Simulation summary

| formula | space group | case | functional | remark | net spin moment of the cell [μB] | largest spin moment on one atom [μB] |
|---|---|---|---|---|---|---|
| tetragonal RbMnSb | P4/nmm, #129 | neutral V_Sb, -1.5% biaxial epitaxial strain on (001) (ordered-phase indexing), 24-atom simulation cell | PBEsol | doubtful | 0.333 | 3.852 |